- Ca₄Te₃O (Pm-3m, cubic): DFT-LDA formation enthalpy -1.67 eV per atom
- K₃CuO₂ (Ibam, orthorhombic): r2SCAN+D3(BJ) formation enthalpy -1.14 eV per atom
- Hf₂VPt (Fm-3m, cubic): r2SCAN meta-GGA formation enthalpy -0.52 eV per atom
- Sc₂CdSi₂ (P4/mbm, tetragonal): DFT (PBEsol) formation enthalpy -0.69 eV per atom
- Ba₂Ag₅YSe₅S (Cm, monoclinic): SevenNet-0 (machine-learned potential) formation enthalpy -1.03 eV per atom
- LaBiFeAlO₆ (R3, rhombohedral): r2SCAN meta-GGA (remark: not the ground state) formation enthalpy -2.50 eV per atom
- ordered LuTa₀.₅Nb₀.₅Se₄ (C2, monoclinic): r2SCAN+SOC (remark: doubtful: it includes the strain energy of another functional's geometry) formation enthalpy -1.23 eV per atom
- Mg4ZnSe5 (R-3m): OFR2 (remark: doubtful: it includes the strain energy of another functional's geometry) formation enthalpy -1.15 eV per atom
- Y₂NS (R3m, rhombohedral): BEEF-vdW formation enthalpy -1.84 eV per atom
- Mg₂HgO₃ (R-3m, rhombohedral): DFT (PBEsol) formation enthalpy -1.96 eV per atom
- V₃Co₂Ir (C2/m, monoclinic): rVV10 (remark: doubtful: it includes the strain energy of another functional's geometry) formation enthalpy -0.25 eV per atom
- KMgAgTe₂ (I-4m2, tetragonal): r2SCAN meta-GGA formation enthalpy -0.90 eV per atom
- Mo₂Si (I4/mmm, tetragonal): HSE06 hybrid DFT (remark: doubtful: it includes the strain energy of another functional's geometry) formation enthalpy -0.17 eV per atom
- ordered Hf₀.₅Ti₀.₅SeTe (Pm, monoclinic): optB88-vdW formation enthalpy -1.11 eV per atom
- NiAs-type TiS: SCAN+rVV10 formation enthalpy -1.65 eV per atom [experiment: formation enthalpy -65 kcal/mol (298 K)]
- GaAl₄N₃As₂ (R3m, rhombohedral): MACE-MPA-0 (machine-learned potential) formation enthalpy -0.78 eV per atom
- ordered In₀.₇₅Ga₀.₂₅Te₀.₂₅Se₀.₅S₀.₂₅ (Pm, monoclinic): r2SCAN meta-GGA formation enthalpy -0.56 eV per atom
- Hf₂Ti₂Ru (R-3m, rhombohedral): DFT (PBEsol) formation enthalpy -0.35 eV per atom
- BeO (P6₃/m, hexagonal): r2SCAN meta-GGA formation enthalpy -2.91 eV per atom [experiment: BeO (bromellite, P63mc): formation enthalpy -608.35 kJ/mol (298.15 K)]
- LiMgPtP (F-43m, cubic): r2SCAN meta-GGA formation enthalpy -0.61 eV per atom
- K2YBiS4 (P2/m): r2SCAN meta-GGA formation enthalpy -1.59 eV per atom
- Ta₃CN₂ (Ima2, orthorhombic): SCAN (remark: doubtful: it includes the strain energy of another functional's geometry) formation enthalpy -0.99 eV per atom
- NaMgBi (R-3m, rhombohedral): r2SCAN meta-GGA formation enthalpy -0.50 eV per atom
- CaMg₂Pt₃ (P4/mmm, tetragonal): r2SCAN+SOC formation enthalpy -0.82 eV per atom